Task: estimate the DD-PBE0 on HSE06 geometries result for a complex of a vacant carbon site and boron replacing carbon (VC–BC) in 3C-SiC (3C polytype, charge 0, spin 1/2, about Cs symmetry, nucleus: C with 4 Si at 1.86 to 1.89 Å, 3.72 Å from the atom with the most spin, mean of 2 alike).
Answer: isotropic ¹³C hyperfine coupling constant 14.8 MHz, axial component b of the carbon-13 hyperfine tensor (A∥ = a + 2b) 2.78 MHz and spin-up minus spin-down electron count in the atom's Voronoi cell 0.028 electrons

Task: estimate the PBEsol ΔSCF on HSE06 geometries result for an N atom (bonded to 3 Si at 1.67 to 1.79 Å; 3.3 Å from the defect's centre; 4.1 Å into the amorphous Si3N4 from the interface) at a Si dangling bond (backed by three N) with B in place of the Si (charge 0; 6.6 Å into the amorphous Si3N4 from the interface) in a stack of SiO2 with an underlying Si3N4 layer (remark: atoms' shifts narrowly missed their lab check; one small model of the interface).
Answer: XPS binding-energy shift of N 1s from the same atom's defect-free value -0.03 eV, initial-state component of the N 1s CLS vs. the same atom in the defect-free cell -0.04 eV and final-state (screening) contribution to the N 1s binding energy shift relative to the same atom in the defect-free structure 0.01 eV

Task: estimate the r2SCAN meta-GGA result for cleavage along the (110) plane of Al3V (space group I4/mmm) (tI8 D0₂₂, separation between atomic planes 1.32 Å apart, Al-only surface opposite a mixed V+Al surface) (remark: r2SCAN probably overstates the clean faces' magnetism).
Answer: largest magnetic moment on any atom after rigid separation by 0.6 Å 1.11 μ_B, largest magnetic moment on any atom after rigid separation by 0.8 Å 1.55 μ_B, largest magnetic moment on any atom after rigid separation by 1.05 Å 1.76 μ_B, largest magnetic moment on any atom after rigid separation by 1.4 Å 2.02 μ_B, largest magnetic moment on any atom after rigid separation by 1.9 Å 2.06 μ_B and largest magnetic moment on any atom after rigid separation by 2.6 Å 2.08 μ_B

Q: What does r2SCAN+rVV10 give for the band of the N-H stretch of NH bonded to Mo and N (mixed with the symmetric N-H stretch of weakly hydrogen-bonded NH2 bonded to N; one mode per cell) at the reacting site after the step O-MoCl4* + N2H4 → O-MoCl3(NHNH2)* + HCl (earlier: MoCl5 binds at O-H and loses Cl as HCl) on α-cristobalite SiO2(101) slab bearing 4.9 single silanols (≡Si-OH) per square nanometer of surface (1.6 nm² per periodic cell) (remark: such values missed their lab check in r2SCAN+rVV10; the product may have lower forms; rough for a hydrogen-bonded group)?
A: The anharmonic wavenumber ν̃_anh (Morse approximation) is 3267 cm⁻¹.

Q: What does LAK ΔSCF on r2SCAN geometries give for an O atom (bonded to 1 Al at 1.78 Å, 1 Hf at 2.10 Å and 1 Zr at 2.22 Å; bonded to the added Al; 3.7 Å into the orthorhombic Hf0.5Zr0.5O2 from the electrode's outer plane that the polarization points away from) at Al on Zr's site (3.1 Å into the orthorhombic Hf0.5Zr0.5O2 from the electrode's outer plane that the polarization points away from) in a stack of TiN(111)/o-Hf0.5Zr0.5O2/TiN(111) heterostructure with extra O at an areal density of 5.6 nm⁻² (remark: atoms' shifts narrowly missed their lab check; one small model of the interface; the oxide has a head-to-head domain wall)?
A: The XPS binding-energy shift of O 1s from the same atom's defect-free value is 0.04 eV.

Task: estimate the r2SCAN+rVV10 result for a shorted capacitor of polar (Pca21) Hf0.5Zr0.5O2 (001) between Ti-ended TiN(111) electrodes (8 cation planes thick, ordered alloy, rock-salt TiN strained to fit the film, abrupt single-domain model, polarization counted from cubic fluorite, with 1/2 O removed and 1/2 N added for each outermost cation at its top interface, polarized toward the top interface, at the interface that the polarization points away from) (remark: not checked against measurements; the film became distorted at an interface).
Answer: density of atomic contacts across the interface between film-side Hf and electrode-side Ti 12.6 per nm², minimum Hf(film)–Ti(electrode) interatomic distance d_min 2.92 Å and mean contact distance between the film's hafnium and the electrode's titanium atoms 3.39 Å

Q: What does r2SCAN+rVV10//rev-vdW-DF2 give for ZrHBr3 on aluminum-terminated D0₂₃-structured ZrAl3(110) (remark: the same calculation in rev-vdW-DF2 missed its lab check)?
A: The formation energy E_f with respect to solid zirconium and gaseous HBr and H2 is -7.09 eV.

Q: What does TASK on r2SCAN geometries give for GaN (P63mc) with Pb on 6.25% of the Ga sites (2.7×10²¹ cm⁻³) (periodic array of neutral dopants, at the undoped r2SCAN lattice, no spin-orbit coupling) (remark: not checked against measurements; its carriers are neither clearly free nor bound)?
A: The mean energy of the minority-spin Pb s level in the conduction band (above the valence band edge) is 3.23 eV, the bottom of the minority-spin Pb s level in the conduction band (above the valence band edge) is 2.99 eV, the top of the minority-spin Pb s level in the conduction band (above the valence band edge) is 3.48 eV, the filling of the minority-spin Pb s level in the conduction band is 0.0 % and the share on Pb of the minority-spin Pb s level in the conduction band is 33 %.

Task: estimate the transition-state theory on r2SCAN+rVV10 result for the reaction Pb (adatom) + Ge (top layer) → Pb (top layer) + Ge (adatom) (an adatom's exchange into the top layer) on clean Ge(001)-2×1 (2.56 nm² cell) (remark: not checked against measurements).
Answer: base-10 logarithm of the barrier-crossing rate constant in s⁻¹ at 300 °C 2.0, base-10 logarithm of the barrier-crossing rate constant in s⁻¹ at 400 °C 3.6 and base-10 logarithm of the barrier-crossing rate constant in s⁻¹ at 500 °C 4.7

Q: What does r2SCAN meta-GGA give for W interstitial at the perfect screw dislocation in Si (space group Fd-3m) (Burgers vector 1/2⟨110⟩, line along ⟨110⟩, core structure: glide set, reconstructed with a double period, one defect per 15.4 Å of line) (remark: not checked against measurements)?
A: The bulk defect level (+1/0) above E_v is 0.12 eV.

Q: What does r2SCAN meta-GGA give for polar orthorhombic (Pca21) ZrO2 with Lu on 6.25% of the cation sites and compensating vacancies on 1.56% of the O sites (clamped to the polar phase's (001) plane at 0% biaxial strain, in its own lowest orientation, one quasi-random Zr30Lu2O63 cell) (remark: not checked against measurements)?
A: The minimum pseudocubic lattice parameter is 5.082 Å, the pseudocubic lattice parameter b_pc, with a_pc ≤ b_pc ≤ c_pc is 5.120 Å and the largest pseudocubic lattice parameter is 5.289 Å.

Task: estimate the HSE06 on r2SCAN geometries result for an In atom (bonded to 6 O; 3.72 Å from the defect) at an O vacancy (charge 0; the missing O was bonded to 2 In and 2 Zn; nearest metals In at 1.7 Å, In at 2.0 Å, Zn at 2.1 Å, Zn at 2.5 Å and In at 3.6 Å) in amorphous In-Zn oxide (In:Zn = 1:1) (remark: such values missed their lab check, which had only other elements; a learned potential made the glass).
Answer: nuclear quadrupole interaction constant C_Q(¹¹⁵In) 171 MHz

Q: What does r2SCAN meta-GGA give for manganese on the indium sublattice at the In-core Lomer dislocation in InP (space group F-43m) (Burgers vector 1/2⟨110⟩, line along ⟨110⟩, glide plane (001), core structure: 5/7 ring, one defect per 16.7 Å of line) (remark: the crystal between the cell's cores is strongly sheared)?
A: The nearest-neighbor distance of Mn in bulk, q = -1 is 2.46 Å, the Löwdin atomic charge on Mn in the bulk (q = -1) is 1.09 e and the local magnetic moment of Mn in the bulk host, charge state -1 (Hirshfeld partitioning) is 4.35 μ_B.

Q: What does PBE0-D3(BJ)/SMD//B3LYP-D4 give for the splitting of the Ge-H bond of the SiGe model compound Ge(GeH3)(SiH3)2-H by the F⁻ anion in water (1 M etchant, +3 explicit H2O, direct reaction, no adduct formed) (remark: this method missed its lab check; the change with temperature is unreliable; ωB97M-V's barriers for Ge and SiGe are far above those from measured etch rates)?
A: The log10 of the Eyring rate constant per bond (s⁻¹) at 80 °C and 1 M etchant is -15.4.

Q: What does r2SCAN meta-GGA give for an O atom (bonded to 1 In, 1 Ga and 1 Zn; to 2 In, 1 Ga and 1 Zn without the defect; 3.20 Å from the defect) at an O vacancy holding one H (charge -1; as H on metal; the missing O was bonded to 1 In, 1 Ga and 1 Zn; nearest metals Ga at 1.5 Å, Zn at 1.9 Å, In at 2.0 Å, Zn at 3.4 Å and Zn at 3.7 Å) in amorphous In-Ga-Zn-O (In:Ga:Zn = 2:1:2) (remark: not checked against measurements; a learned potential made the glass; it may ionize in a larger cell; metals trap two of the electrons, and in HSE06 such forms are almost never as stable as charge +1; without the cell's charged background, about 0.2 eV higher per unit of positive charge; with the core hole its sign may differ)?
A: The initial-state contribution to the O 1s binding energy shift from the average over O atoms in the defect-free film is -0.28 eV and the O 1s binding energy shift in the initial-state approximation, relative to the same atom without the defect is -0.41 eV.

Task: estimate the G0W0@ωB97X-D3(BJ)//ωB97X-D3(BJ) result for gaseous TiF4(NMe3) (name: tetrafluoro(trimethylamine)titanium) (remark: not checked against measurements).
Answer: binding energy of occupied level 13, counted from the highest, with levels of like energy grouped 20.9 eV, binding energy of occupied level 14, counted from the highest, with levels of like energy grouped 23.9 eV, binding energy of occupied level 15, counted from the highest, with levels of like energy grouped 29.8 eV, binding energy of occupied level 16, counted from the highest, with levels of like energy grouped 35.4 eV and binding energy of occupied level 17, counted from the highest, with levels of like energy grouped 35.9 eV

Q: What does RPBE give for a single Ir adatom at a B step (with a triangular microfacet) of Al(111) (remark: the same calculation in r2SCAN+rVV10 missed its lab check on barriers; the adatom is metastable, as it's lower once it enters or rearranges the surface; it may sink or react before it hops)?
A: The diffusion barrier for hops on the terrace above the step is 0.257 eV and the E_a for hopping along the step foot is 0.464 eV.

Task: estimate the r2SCAN meta-GGA result for an O atom (bonded to 4 In at 2.11 to 2.37 Å) in amorphous In-Ga-O with In:Ga = 2:1 (no defects, quench #8) (remark: such values missed their lab check; a learned potential made the glass).
Answer: ¹⁷O QCC (C_Q) 1.93 MHz and asymmetry parameter of the nuclear quadrupole interaction 0.50

Q: What does DD-PBE0 give for interstitial hydrogen in amorphous indium germanium oxide (In:Ge = 5:1) (E_F at the CBM, referenced to ½H2) (remark: a learned potential made the glass; not checked against measurements)?
A: The SD of E_form over sites (charge state +1) is 0.30 eV and the std. dev. of ΔE_f among defect sites (charge state -1, only hydride sites kept at -1) is 0.25 eV.

Task: estimate the HSE06 hybrid DFT result for a complex of scandium replacing hafnium and aluminum replacing hafnium (ScHf–AlHf) in HfO2 (space group Pca21) (charge -1, spin 1/2, about C1 symmetry, nucleus: Sc with 7 O at 2.04 to 2.57 Å, part of the defect, 2.57 Å from the atom with the most spin) (remark: not checked against measurements; this charge is never the stable one; the electron may be partly the host's own).
Answer: scandium-45 quadrupole coupling constant (QCC) -19.8 MHz and nuclear quadrupole coupling asymmetry η 0.81

Task: estimate the r2SCAN+rVV10 result for a rearranged form of fluorinated α-Al2O3(1-102), with terminal F and bridging F (1.22 nm² slab cell).
Answer: vacuum-referenced VBM of the slab's upper half -8.48 eV and LUMO energy of the top half of the slab with respect to the vacuum level -2.03 eV

Task: estimate the HSE06 on r2SCAN+rVV10 geometries result for (Sc, Li)-codoped rock-salt MgO (1 Sc and 1 Li replacing Mg, 16 formula units) (most stable of the configurations tested, unstressed I4/mmm structure) (remark: not checked against measurements).
Answer: calculated band gap E_g 6.7 eV

Task: estimate the r2SCAN-D4/SMD//B3LYP-D4 result for the aqueous cleavage of the Ge-O bond of Ge(GeH3)3-OH (a cluster model of germanium) by H3PO4 (3 further explicit waters, etchant at 1 mol/L, associative path) (remark: this method missed its lab check; the change with temperature is unreliable; rough, as its top isn't a saddle).
Answer: log10 of the Eyring rate constant per bond (s⁻¹) at 80 °C and 1 M etchant 3.6

Task: estimate the ωB97M-V/SMD//B3LYP-D4 result for the second transition state in the aqueous oxidation of the Si-Ge bond of SiH(GeH3)(OH)-GeH3 (a cluster model of SiGe) by H2O2 with HF (3 further explicit waters, etchant at 1 mol/L, its parts already together, multistep oxidation; at this point: Ge-O forms, Si-Ge breaks, O-O breaks and 3 H transfers).
Answer: Wiberg bond index of the Si–Ge bond to the leaving group 0.66, partial charge on the central Si from IAO population analysis 0.92 e and IAO atomic charge on the departing Ge atom 0.13 e

Task: estimate the PBEsol on rescaled r2SCAN geometries result for the Cu_Ru-C_i pair in Ru (space group P63/mmc) (supercell, N_sites = 96) (remark: not checked against measurements).
Answer: maximum binding energy among the configurations examined (attraction positive) 0.186 eV

Task: estimate the PBEsol on rescaled r2SCAN geometries result for cleavage along the (210) plane of CoSi2 (space group Fm-3m) (CaF2-type, cut across a 0.59 Å interplanar gap to give one Co- and one Si-terminated surface) (remark: not checked against measurements; may be of another magnetic state).
Answer: Griffith work of fracture after relaxation in a 1×1 in-plane cell (both fracture surfaces together) 4.34 J/m^2, rigid W_sep (both faces together, unrelaxed) 4.80 J/m^2 and maximum traction under rigid separation (estimated at the r2SCAN peak-traction opening) 30.5 GPa

Task: estimate the HSE06 hybrid DFT result for an added N atom (bonded to 3 Si at 1.83 to 1.86 Å; 1.0 Å into the Si from the interface) at a Si dangling bond (backed by three Si) with N in place of the Si (charge 0; 1.0 Å into the Si from the interface) in a stack of HfO2/Si(001) (remark: one small model of the interface).
Answer: IAO partial charge on N in the ground state -0.98 e

Q: What does LAK on r2SCAN geometries give for a Zn atom (bonded to 4 O; 3.10 Å from the defect) at an O vacancy holding one H (charge -1; as H on metal; the missing O was bonded to 3 In; nearest metals In at 1.9 Å, In at 2.0 Å, In at 2.7 Å, Zn at 3.0 Å and Zn at 3.1 Å) in amorphous In-Zn-O with In:Zn = 2:1 (remark: such values missed their lab check; a learned potential made the glass; it may ionize in a larger cell; metals trap two of the electrons, and in HSE06 such forms are almost never as stable as charge +1)?
A: The QCC C_Q for Zn-67 is 29.4 MHz.

Task: estimate the r2SCAN meta-GGA result for an O atom (bonded to 4 In; 3.35 Å from the defect) at an O vacancy with one H 3.8 Å away (charge -1; as H on metal; the missing O was bonded to 3 In; the metals nearest to the vacant site are In at 1.8 Å, In at 1.9 Å, In at 2.2 Å, In at 3.5 Å and In at 3.5 Å) in amorphous In2O3 (remark: such values missed their lab check; a learned potential made the glass; it may ionize in a larger cell; metals trap two of the electrons, and in HSE06 such forms are almost never as stable as charge +1).
Answer: ¹⁷O QCC (C_Q) 2.06 MHz and asymmetry parameter of the nuclear quadrupole interaction 0.87

Q: What does ωB97M-V/SMD//B3LYP-D4 with no outer waters give for the aqueous equilibrium [Ti(H2O)6]³⁺ + C6H5O7³⁻ ⇌ [Ti(C6H6O7)(OH)(H2O)2] + 3 H2O (ligand, in any protonation state: citrate) (remark: this method missed its lab check; the method's mean absolute error on like measurements is 9.3 log units)?
A: The decadic logarithm of the complexation constant at 25 °C is 33.8 and the standard Gibbs free energy of reaction at 25 °C is -193.1 kJ/mol.

Q: What does ωB97M-V//ωB97X-D3(BJ) give for the gas-phase dissociative electron attachment e⁻ + IrCp(CO)(NCMe) → Ir(CO)(NCMe) + Cp⁻ (NCMe: acetonitrile) (remark: not checked against measurements)?
A: The reaction threshold energy from thermochemistry at 0 K is 1.42 eV.

Task: estimate the ωB97M-V/SMD//B3LYP-D4 with 12 explicit outer waters and a learned potential's vibrations result for the aqueous conversion of [Ga(C6H12NO4)(H2O)2]²⁺ (octahedral, singlet, ligand bound by 2 alcohol OH, 1 amine N and 1 carboxyl O, protonated at coordinated alcohol O ×2) to [Ga(C6H12NO4)(H2O)3]²⁺ (octahedral, singlet, ligand bound by 1 alcohol OH, 1 amine N and 1 carboxyl O, protonated at alcohol O and coordinated alcohol O) (balanced by liquid water; ligand, in any protonation state: bicinate) (remark: not checked against measurements; unsure by about 10 kJ/mol).
Answer: ΔG° at 25 °C 22.0 kJ/mol